Simulation summary

formula & space group & method & result \\
\hline
FeP4 & P21/c & r2SCAN meta-GGA & electron DOS mass m$_{de}$ 1.4 m₀; effective density of states in the conduction band at 300 K 4.1e+19 cm^-3; energy separation between the two lowest conduction bands 0.38 eV; effective mass (holes) 0.79 m₀; hole density-of-states effective mass 1.6 m₀; effective density of states for holes at T = 300 K 5e+19 cm^-3 \\
Ti2VSe4 & C2/m & r2SCAN meta-GGA & electron DOS mass m$_{de}$ 5.0 m₀; effective density of states in the conduction band at 300 K 2.8e+20 cm^-3; energy difference from the first conduction band to the next with the same spin 0.07 eV; effective mass (holes) 1.5 m₀; hole density-of-states effective mass 3.4 m₀; effective density of states for holes at T = 300 K 1.6e+20 cm^-3 \\
C15H11Cl2NO4 & P-1 & r²SCAN+rVV10 & electron DOS mass m$_{de}$ 11 m₀; effective density of states in the conduction band at 300 K 8.9e+20 cm^-3; energy separation between the two lowest conduction bands 0.08 eV; effective mass (holes) 30 m₀; hole density-of-states effective mass 13 m₀; effective density of states for holes at T = 300 K 1.2e+21 cm^-3 \\
Rb3LiTh2S6 & C2/m & r²SCAN+rVV10 & electron DOS mass m$_{de}$ 1.8 m₀; effective density of states in the conduction band at 300 K 6.2e+19 cm^-3; energy separation between the two lowest conduction bands 0.19 eV; effective mass (holes) 3.0 m₀; hole density-of-states effective mass 10 m₀; effective density of states for holes at T = 300 K 8.5e+20 cm^-3 \\
CdPdPt$_{2}$O$_{6}$ & Cmmm & r2SCAN meta-GGA & electron DOS mass m$_{de}$ 5.5 m₀; effective density of states in the conduction band at 300 K 3.2e+20 cm^-3; energy separation between the two lowest conduction bands 0.29 eV; effective mass (holes) 1.3 m₀; hole density-of-states effective mass 1.4 m₀; effective density of states for holes at T = 300 K 4.2e+19 cm^-3 \\
BaPbIn$_{2}$Br$_{6}$ & R3 & r²SCAN+rVV10 & electron DOS mass m$_{de}$ 1.1 m₀; effective density of states in the conduction band at 300 K 2.9e+19 cm^-3; energy separation between the two lowest conduction bands 0.93 eV; effective mass (holes) 1.9 m₀; hole density-of-states effective mass 2.1 m₀; effective density of states for holes at T = 300 K 7.6e+19 cm^-3 \\
C16H11F3O & P-1 & r²SCAN+rVV10 & electron DOS mass m$_{de}$ 8.9 m₀; effective density of states in the conduction band at 300 K 6.7e+20 cm^-3; energy separation between the two lowest conduction bands 0.20 eV; effective mass (holes) 35 m₀; hole density-of-states effective mass 14 m₀; effective density of states for holes at T = 300 K 1.3e+21 cm^-3 \\
Cs$_{3}$Pb$_{2}$I$_{2}$Br$_{5}$ & I4/mmm & r²SCAN+rVV10 & electron DOS mass m$_{de}$ 0.77 m₀; effective density of states in the conduction band at 300 K 1.7e+19 cm^-3; energy separation between the two lowest conduction bands 0.00 eV; effective mass (holes) 0.37 m₀; hole density-of-states effective mass 0.75 m₀; effective density of states for holes at T = 300 K 1.6e+19 cm^-3 \\